First-principles data

junction between Hg0.375Cd0.125Mg0.5Te and CdTe, (110) orientation, at the in-plane lattice constant of CdTe / HSE06 with spin–orbit coupling / electron barrier from the first layer into the second 0.0725 eV / hole barrier from the first layer into the second -0.113 eV / calculated first layer's gap 1.31 eV / calculated second layer's gap 1.27 eV
FeAl6(100) (Cmcm) on a Na3OCl(110) (Pm-3m) substrate / r2SCAN+rVV10 with HSE06 band edges (remark: this method failed a lab check: a barrier's change between two metals on one substrate) / electron barrier 0.181 eV / hole barrier 3.48 eV